Simulation summary

SrMoF6 [P312] by DFT (r2SCAN) -> volume 17 Å3/atom
CdAl2GeSbAs3 [Cm] by PET-OMat-S (machine-learned potential) -> bulk elastic modulus 54 GPa
InGa3Bi4S4 [P1] by HSE06+D3(BJ) -> hole effective mass (harmonic mean over directions) 0.223 m_0, excess enthalpy over a mechanical mixture of C2/m InBiS and C2/m GaBiS 1.918 meV/atom
ZnCd2C3N6 [C2/m], +2% biaxial strain in the (010) plane by PET-MAD-S 1.6 (machine-learned potential) -> E(ε) − E(0) 6.276 meV/atom, mean in-plane normal stress in the tension-positive convention 4.035 GPa
CeNi2B2C [I4/mmm] by DFT-PBEsol (remark: without LO-TO splitting) -> top zone-centre optical mode 1282 cm⁻¹
InGeCrF6 [P3], on the lattice of InSnCrF6 by DFT (LDA) -> total magnetic moment per atom 0.3 Bohr magnetons per atom
CrW2 [C2/m], on the lattice of VW2 by AM05 -> electronic density of states near the Fermi level (within about 0.2 eV) 0.613 states/eV per atom
cubic antiperovskite Ca3GeO [Pm-3m] by hybrid DFT (HSE06) (remark: without LO-TO splitting) -> top zone-centre optical mode 335 cm⁻¹